cubic CdS(110)/TiO2(110) (P42/mnm) was studied in r2SCAN+rVV10, where its work of interfacial separation equals 0.31 J/m^2, its shortest interatomic distance across the interface equals 2.45 angstrom and its interfacial dipole shift equals 0.55 eV.